Calculations on TaVN2 (space group P-6) with rev-vdW-DF2 (remark: doubtful) yield a density of states within about 0.4 eV of the Fermi level of 0.236 states/eV per atom.

Calculations on Hg2STe (space group P3m1) with Stillinger-Weber (force field) yield a bulk modulus of 50 GPa.

With PET-OMat-S (machine-learned potential), we obtain for TiWCo6 (space group P4/mmm) a shear modulus (Hill average) of 123.5 GPa, a Young's modulus (Hill average) of 309.9 GPa, an elastic constant C11 of 411.1 GPa, an elastic constant C12 of 60.41 GPa, an elastic constant C13 of 158.9 GPa and an elastic constant C33 of 310.7 GPa.

Calculations on In2GaAs3 (space group P3m1) (in the unit cell of In2GaP3) with PET-OMat-S (machine-learned potential) yield an elastic constant C44 of 22.24 GPa.